First-principles data

crystal & space group & case & theory & result \\
\hline
MoRu$_2$Co & Pmm2 & - & r2SCAN+rVV10 & near-Fermi-level density of states (DOS, window half-width ≈ 0.2 eV) 0.795 states/eV per atom \\
Ag$_4$Au$_4$Al & Cm & - & PBEsol & near-Fermi-level density of states (DOS, window half-width ≈ 0.2 eV) 0.306 states/eV per atom \\
GaSb2Se & R3m & +5.4% shear strain between [0001] and [11-20] & HSE06+D3(BJ) & near-Fermi-level density of states (DOS, window half-width ≈ 0.2 eV) 0.297 states/eV per atom; mean Fermi velocity ⟨v$_F$⟩ 6.812 10⁵ m/s \\
Ta$_2$Ir$_2$Zn & P4/mbm & - & LDA & near-Fermi-level density of states (DOS, window half-width ≈ 0.2 eV) 0.526 states/eV per atom \\